Calculations on a W-on-B substitution (W_B) in zinc-blende boron monoarsenide with DFT (r2SCAN) yield a shortest W–B separation, defect charge -2 of 2.12 Å and an off-center displacement of W (charge state -2) of 2.07 Å.